SiF on the silicon-terminated (021) surface of C49-phase TiSi2 (lattice parameters a < c < b) / rev-vdW-DF2 / minimum Si-Si bond length between adsorbate and surface 2.48 angstrom / shortest Si–Ti bond length between adsorbate and surface 2.69 angstrom / intra-adsorbate F–Si bond length 1.62 angstrom
SiHI adsorbed on Si-terminated ZrSi2(021) (axes c < a < b) / rev-vdW-DF2 / minimum Si-Si bond length between adsorbate and surface 2.40 angstrom / shortest Si–Zr bond length between adsorbate and surface 3.30 angstrom / intra-adsorbate Si–H bond length 1.50 angstrom / intra-adsorbate Si–I bond length 2.53 angstrom
SiH3SiH2 adsorbed on the (110) facet of tetragonal-phase MoSi2 terminated by molybdenum and silicon / rev-vdW-DF2 (remark: an adsorbate has partly split) / minimum Si-Si bond length between adsorbate and surface 2.33 angstrom / shortest Si–Mo bond length between adsorbate and surface 2.51 angstrom / shortest H–Mo bond length between adsorbate and surface 1.83 angstrom / longest Si–H bond in the adsorbed species 1.77 angstrom / Si–Si bond length in the adsorbate 2.68 angstrom
SiH2Cl(ads) on (Ni,Si)-terminated NiSi(111) (Si precoverage = 2.6 atoms/nm²), 1.16 nm² of surface per periodic cell / rev-vdW-DF2 / minimum Si-Si bond length between adsorbate and surface 2.35 angstrom / intra-adsorbate Si–H bond length 1.49 angstrom / intra-adsorbate Si–Cl bond length 2.08 angstrom
SiIOH* on Si-terminated Mo3Si(110) / rev-vdW-DF2 / minimum Si-Si bond length between adsorbate and surface 2.40 angstrom / shortest Si–Mo bond length between adsorbate and surface 2.44 angstrom / shortest I–Mo bond length between adsorbate and surface 2.97 angstrom / intra-adsorbate O–H bond length 0.97 angstrom / intra-adsorbate O–Si bond length 1.65 angstrom / intra-adsorbate Si–I bond length 2.66 angstrom
SiF2CH3 adsorbed on Si-terminated tetragonal WSi2(112) / rev-vdW-DF2 / minimum Si-Si bond length between adsorbate and surface 2.35 angstrom / intra-adsorbate C–H bond length 1.10 angstrom / intra-adsorbate C–Si bond length 1.86 angstrom / intra-adsorbate Si–F bond length 1.61 angstrom
SiFCH3* on Si-terminated NiSi2(111) / rev-vdW-DF2 / minimum Si-Si bond length between adsorbate and surface 2.43 angstrom / shortest Si–Ni bond length between adsorbate and surface 2.84 angstrom / intra-adsorbate C–H bond length 1.10 angstrom / intra-adsorbate C–Si bond length 1.88 angstrom / intra-adsorbate Si–F bond length 1.64 angstrom
SiH3 adsorbed on Rh(111) precovered with 9.9 Si per nm², 1.01 nm² cell / rev-vdW-DF2 / minimum Si-Si bond length between adsorbate and surface 2.35 angstrom / intra-adsorbate Si–H bond length 1.49 angstrom